Simulation summary

| Formula | Space group | System | Method | Remark | Isotropic ²⁷Al hyperfine coupling a [MHz] | Axial ²⁷Al hyperfine coupling b (A∥ = a + 2b) [MHz] |
|---|---|---|---|---|---|---|
| wurtzite AlN | P63mc | Tc on Al's site, charge -2, spin 2, about Cs symmetry, nucleus: Al with 4 N at 1.81 to 1.90 Å, 3.24 Å from the atom with the most spin | DD-PBE0 on HSE06 geometries | the isotropic part lacks core polarization | 4.75 | 0.54 |
| alpha-Al2O3 | - | C–Ge defect pair (C_O–Ge_Al), charge +1, spin 1, about C1 symmetry, nucleus: Al with 5 O at 1.84 to 1.97 Å and 1 C at 1.98 Å, 1.98 Å from the atom with the most spin | DD-PBE0 on HSE06 geometries | the isotropic part lacks core polarization | 18.5 | 5.26 |